First-principles data

r2SCAN with HSE06 band edges run on InAl7N8 (space group Cm), selenium substitutional on nitrogen, ordered alloy, Wyckoff position 2a, coordinated by 4 Al at an average distance of 1.94 Å (remark: a further charge may be stable; this method missed its lab check) finished: highest stable charge = 1 e, lowest stable charge = 0.00 e
hybrid DFT (HSE06) run on alpha-Bi2Se3, bromine substitutional on selenium, 6c Wyckoff site, 3 Bi neighbors, mean distance 2.85 Å (remark: a further charge may be stable; this method missed its lab check) finished: highest stable charge = 1 e, lowest stable charge = 0.00 e